orthorhombic AgCuLiTaTe4 (space group P222) was studied in DFT-HSE06, where its alloy formation enthalpy from the P-42m parent compounds Ag2CuTaTe4 and Li2CuTaTe4 equals -2.322 meV atom⁻¹.